{"formula": "TaTiNb4Si4", "sg": "P4/m", "xc": "DFT-HSE06", "N(E) within ~0.4 eV of EF [states/eV per atom]": 0.383, "VRH shear modulus G [GPa]": 135.3, "E_Hill [GPa]": 333.7, "highest Γ-point phonon frequency of the simulation cell [cm⁻¹]": 492.3, "E_mix (ref. TiNb2Si2 and TaNb2Si2, both P4/mbm) [meV atom⁻¹]": -2.201, "VRH Poisson's ratio": 0.233}
{"formula": "F2Sr2Te2Zn", "sg": "P-4m2", "xc": "DFT-r2SCAN", "remark": "doubtful: two programs disagree under PBEsol", "birefringence n∥ − n⊥ relative to the optic axis": -0.285}